Simulation summary

r2SCAN with HSE06 band edges gives a substitutional europium impurity at the calcium site (Eu(Ca)) in trigonal CaSr2O3 [No. 164] a unpaired electrons (charge +2) of 5, a unpaired electrons (charge +1) of 6 and a unpaired electrons (charge 0) of 7.
DFT (r2SCAN) predicts that the (110) surface of LiInW2O8 [C2/c] (ending in O over O) has a filled surface states above valence top of 0.27 eV and a tensile surface stress averaged over directions of 1.0 N/m.
r2SCAN+rVV10 with HSE06 band edges predicts that a substitutional aluminum impurity at the zinc site (Al(Zn)) in monoclinic Zn2HgSe3 [No. 9] (Wyckoff site 4a, (x, y, z) = (0.0, 0.42, 0.0), atomic chemical potentials minimizing the defect formation energy) has a formation energy with Fermi level at valence band top (charge +1) of -0.84 eV and a formation energy with Fermi level at valence band top (charge 0) of 0.58 eV.
r2SCAN with HSE06 band edges gives N on O's site in Sr2YSbO6 [P21/c] (site 4e at 0.27 0.7 0.04) a unpaired electrons (charge +1) of 2, a unpaired electrons (charge 0) of 1 and a unpaired electrons (charge -1) of 0.00.
hybrid DFT (HSE06) gives a tetragonal Sn2ZnCdCu4S8(102) slab [No. 111] (outermost layer a half-occupied layer of S, subsurface Cu2CdSnS4, from the bulk band edges) an ionization energy of 6.0 eV.
DFT (r2SCAN) gives K2NiF4-type MoSr2O4 a formation energy of -2.7 eV per atom.
DD-RSH-CAM predicts that interstitial Li in Au2(Se2O5)(SeO3)2 [C2/c] (remark: further charges may be stable) has a transition level above valence band (+1/0) of 2.51 eV and a transition level below conduction band (+1/0) of 1.72 eV.
DFT (r2SCAN) gives the (10-10) facet of rhombohedral barium hexafluoridoplatinate(IV) [No. 166] (outermost layer F, subsurface 2 F and BaPt) a filled surface states above valence top of 0.44 eV and a tensile surface stress averaged over directions of 0.6 N/m.
DFT (r2SCAN) predicts that a disordered solid solution of Zr0.975Si0.025O2 [No. 14] has a formation energy of -3.7 eV per atom.
DD-RSH-CAM gives a substitutional cadmium impurity at the zirconium site (Cd(Zr)) in baddeleyite (zirconium(IV) oxide) a transition level above valence band (0/-2) of 1.93 eV and a transition level below conduction band (0/-2) of 4.35 eV.
hybrid DFT (HSE06) gives a disordered solid solution of La2NiPt0.25Mn0.75O6 [No. 14] a calculated band gap of 2.8 eV.
DFT (r2SCAN) gives the (0001) surface of Bi2Nb3S6 [P63/mcm] (ending in 2 Bi over 3 S) a work function of 3.1 eV.
DFT (r2SCAN) gives a tetragonal Sn3InPd4La2(001) slab [No. 115] (outermost layer La, subsurface Sn) a work function of 2.1 eV.
DD-RSH-CAM predicts that the oxygen vacancy (V(O)) in α-dimagnesium silicate (8d: 0.16, 0.53, 0.28) (remark: further charges may be stable) has a transition level above valence band (+2/0) of 5.13 eV and a transition level below conduction band (+2/0) of 3.98 eV.
DFT (r2SCAN) predicts that a cubic Rh3ScC(110) slab [No. 221] (outermost layer a half-occupied layer of Rh, subsurface ScRhC) has an outer atoms move out from slab middle (Rh) of -0.21 Å.
hybrid DFT (HSE06) gives an alpha-cobalt(II) metavanadate(20-1) slab (outermost layer O, subsurface V, from the bulk band edges) an electron affinity of 6.0 eV.
r2SCAN+rVV10 gives a tetragonal zirconium silicon telluride(001) slab [No. 129] (outermost layer Te, subsurface Zr) a surface energy of 0.2 J/m².
r2SCAN with HSE06 band edges gives a substitutional chlorine impurity at the oxygen site (Cl(O)) in ilmenite-type zinc metagermanate a transition level above valence band (+1/0) of 4.40 eV and a transition level below conduction band (+1/0) of 0.02 eV.
hybrid DFT (HSE06) gives a cadmium-on-tellurium antisite defect (Cd(Te)) in tetragonal CdMg3Te4 [No. 115] a transition level above valence band (+2/+1) of 1.46 eV, a transition level below conduction band (+2/+1) of 1.31 eV, a transition level above valence band (+1/0) of 1.49 eV, a transition level below conduction band (+1/0) of 1.28 eV, a transition level above valence band (0/-1) of 2.37 eV and a transition level below conduction band (0/-1) of 0.41 eV.
hybrid DFT (HSE06) predicts that the sulfur vacancy (V(S)) in cubic TiTlLi3S4 [No. 215] (remark: further charges may be stable) has a transition level above valence band (+2/+1) of 0.58 eV, a transition level below conduction band (+2/+1) of 3.02 eV, a transition level above valence band (+1/0) of 2.82 eV and a transition level below conduction band (+1/0) of 0.79 eV.
r2SCAN+rVV10 predicts that monoclinic VNi2S3 [No. 11] has a layer thickness between outermost nuclei of 3.01 Å, a layer spacing in the crystal of 5.67 Å and a shortest contact between layers of 3.44 Å.
hybrid DFT (HSE06) gives the carbon–tin complex (C(O)–Sn(In)) in bixbyite diindium trioxide [No. 206] (remark: C_O–Sn_In(+5) may not be converged; the host may rearrange around C_O(+4)) a binding energy (positive if they attract) (C_O(+4) + Sn_In(+1) → C_O–Sn_In(+5)) of -0.76 eV.
DFT (r2SCAN) gives a monoclinic AuCuSeS3(10-1) slab [No. 11] (outermost layer Se, subsurface 2 S) a surface energy of 0.2 J/m².
r2SCAN+rVV10 gives tetragonal In4As3Se [No. 121] a formation energy of -0.3 eV per atom.
DFT (r2SCAN) gives the (100) surface of CaLa2B10O19 [C2] (ending in B over O) a surface energy of 1.2 J/m².
r2SCAN with HSE06 band edges predicts that a gallium interstitial (Ga(i)) in orthorhombic Ga4BaO7 [No. 31] (remark: further charges may be stable) has a unpaired electrons (charge +3) of 0.00, a unpaired electrons (charge +2) of 1 and a unpaired electrons (charge +1) of 0.00.
DFT (r2SCAN) gives a tetragonal Cu3SrO4(001) slab [No. 123] (outermost layer Cu3O4, subsurface Sr and, on the other side, outermost layer Sr, subsurface Cu3O4) a mean surface energy of 0.81 J/m² and a mean tensile surface stress averaged over directions of -0.5 N/m.
r2SCAN+rVV10 predicts that a monoclinic C2H8Cl2CuN4(11-1) slab [No. 15] (outermost layer 3 N, subsurface H2N) has a filled surface states above valence top of 0.24 eV, an empty surface states below conduction bottom of 0.16 eV and a tensile surface stress averaged over directions of 0.1 N/m.
hybrid DFT (HSE06) predicts that a vacancy of O next to a vacancy of Sn in rutile SnO2 [P42/mnm] (remark: v_O–v_Sn(+2) can rearrange into a lower defect; the host may rearrange around v_O–v_Sn(+2); a lower state of v_O–v_Sn(+2) may be missing; v_O–v_Sn can rearrange into a lower defect; shallow levels aren't counted) has a highest stable charge of 2 e.
hybrid DFT (HSE06) predicts that the (201) surface of Zn2HfO4 [C2/m] (ending in half a plane of O over half a plane of Hf, half a plane of O and Zn, from the bulk band edges) has an electron affinity of 2.2 eV.
DFT (r2SCAN) gives the magnesium–sodium complex (Mg(Cu)–Na(Cu)) in cuprite (red copper oxide) (remark: the host may rearrange around Mg_Cu–Na_Cu(0); the host may rearrange around Mg_Cu–Na_Cu(-1)) a metastable transition level above valence band (0/-1) of 0.62 eV.
r2SCAN with HSE06 band edges gives a substitutional potassium impurity at the barium site (K(Ba)) in trigonal barium zinc niobium oxide [No. 164] (2d site at (1/3, 2/3, 0.34), at the chemical potential limit minimizing the defect formation energy) a formation energy with Fermi level in mid gap of 0.00 eV.